We ran SevenNet-0 (machine-learned potential) on ZrGeSi2N4O2 [P1] and found that its transverse speed of sound in a polycrystal is 3.425 km/s and its elastic Debye temperature is 473.2 K.
We ran LDA on Sb<sub>i</sub><sup>0</sup> in In<sub>2</sub>GaAlSb<sub>4</sub> [Pm, No. 6] (32 atoms per supercell, pure elements as reference) (remark: doubtful: it includes the strain energy of another functional's geometry) and found that its defect formation energy is 1.5 eV.
We ran PBE on normal spinel Mg<sub>2</sub>SnO<sub>4</sub> [Fd-3m, No. 227] and found that its energy of formation is -2.3 eV/atom.
We ran BLYP on V<sub>Se</sub><sup>0</sup> (site 1 of 3) in Mo<sub>2</sub>SSe<sub>3</sub> [P-6m2, No. 187] (36 atoms per supercell, pure elements as reference) (remark: doubtful: it includes the strain energy of another functional's geometry) and found that its defect formation energy is 1.8 eV.
When Fe<sub>Co</sub> in LaCoO<sub>3</sub> [R-3c, No. 167] (substitution level 1/8) is calculated with PBEsol, the substitution energy is -1.0 eV.
We ran HSE06 on TiGeO<sub>4</sub> [I4<sub>1</sub>/a, No. 88] and found that its theoretical smallest direct gap is 4.268 eV.
When Nb<sub>W</sub> (next to 6 Te) in WSeTe [P-6m2, No. 187] (1-in-8 doping, with -0.5% equibiaxial strain parallel to (0001)) is calculated with PET-MAD-S 1.6 (machine-learned potential) (remark: doubtful: it includes the strain energy of another functional's geometry), the substitution energy is -1.4 eV.
We ran r2SCAN on rocksalt TiC and found that its density of states within about 0.2 eV of the Fermi level is 0.127 states/eV per atom.